Formula & Space group & Case & Theory & Remark & Result \\
\hline
a free-standing (-101) film of 8 cation layers cut from monoclinic (P21/c) ZrO2 & - & with 3 HCl taken up on each face per 35 Å² cell & PBEsol on r2SCAN+rVV10 geometries & not checked against measurements & γ$_{surf}$ (mean of both faces, relative to the crystal and free HCl at 0 K) -0.37 J/m2; formation energy relative to monoclinic P21/c bulk and gas-phase HCl at 0 K -101.6 meV per cation; adsorption energy per HCl relative to the bare film (negative if favorable) -1.258 eV \\
Ni$_2$Al$_3$(0001) surface & P-3m1 & outer planes as cut: Al/Ni/Al/Al at depths of 0.0/0.7/1.7/3.2 Å, axes: 4.0 × 4.0 × 4.9 Å & optB88-vdW//rev-vdW-DF2 & not checked against measurements & γ$_{surf}$ (at mid-range chemical potentials) 1.90 J/m2 \\
IrSi(001) surface & Pnma & outer planes as cut: Ir/Ir/Si/Si at depths of 0.0/0.6/1.4/2.3 Å, axes: 5.6 × 3.3 × 6.3 Å & optB88-vdW//rev-vdW-DF2 & not checked against measurements & γ$_{surf}$ (at mid-range chemical potentials) 2.75 J/m2 \\
vacuum-separated Hf$_{0.5}$Zr$_{0.5}$O$_2$ (001) slab containing 6 cation planes and constructed from the tetragonal structure (space group P42/nmc) & - & indexed on a 3.6 × 3.6 × 5.2 Å cell, Hf and Zr in alternate planes, at +3% biaxial strain, bare, held to its symmetry & r2SCAN on r2SCAN+rVV10 geometries & not checked against measurements; keeps its phase only while its symmetry is held & γ$_{surf}$ (mean of both faces, relative to the equally strained crystal) 1.41 J/m2; energy difference ΔE relative to the undeformed monoclinic (P21/c) bulk crystal 606.0 meV per cation; unsigned vacuum potential jump ΔV$_{vac}$ between opposite faces 0.00 eV \\
a free-standing (100) film of 8 cation layers cut from rutile (P42/mnm) GeO2 & - & bare & r2SCAN+rVV10 & not checked against measurements & γ$_{surf}$ (mean of both faces) 1.48 J/m2; E − E$_{bulk}$(rutile, P42/mnm) 291.7 meV per cation; unsigned vacuum potential jump ΔV$_{vac}$ between opposite faces 0.00 eV \\
vacuum-separated HfO$_2$ (110) slab containing 2 cation planes and constructed from the tetragonal structure (space group P42/nmc) & - & hkl relative to a 3.6 Å × 3.6 Å × 5.2 Å cell, unpassivated, symmetry enforced & LDA on r2SCAN+rVV10 geometries & not checked against measurements; keeps its phase only while its symmetry is held & γ$_{surf}$ (mean of both faces) 3.04 J/m2; ΔE$_{tot}$ w.r.t. the bulk P21/c phase 2585.3 meV per cation; unsigned vacuum potential jump ΔV$_{vac}$ between opposite faces 0.00 eV \\
(100)-cut slab of θ-Al$_2$O$_3$ (C2/m) with 3 cationic layers and vacuum on both sides & - & hkl relative to a 11.8 Å × 2.9 Å × 5.6 Å cell, unpassivated & r2SCAN+rVV10 & not checked against measurements & γ$_{surf}$ (mean of both faces) 1.36 J/m2; energy relative to the bulk α (corundum, R-3c) phase 537.3 meV per cation; energy of the crystal that it was cut from relative to the bulk α (corundum, R-3c) phase 76.9 meV per cation; unsigned vacuum potential jump ΔV$_{vac}$ between opposite faces 2.65 eV \\
free-standing rs-GaN(110) (bulk space group Fm-3m, thickness of 5 cation layers) & - & uncovered surfaces & PBEsol on r2SCAN+rVV10 geometries & not checked against measurements; unsure, as the film's gap is nearly or fully closed in r2SCAN+rVV10; it may have no barrier to the lower form; only metastable & γ$_{surf}$ (mean of both faces) 2.04 J/m2; total energy with respect to the bulk wurtzite structure (space group P63mc) 1513.9 meV per cation; unsigned vacuum potential jump ΔV$_{vac}$ between opposite faces 0.01 eV \\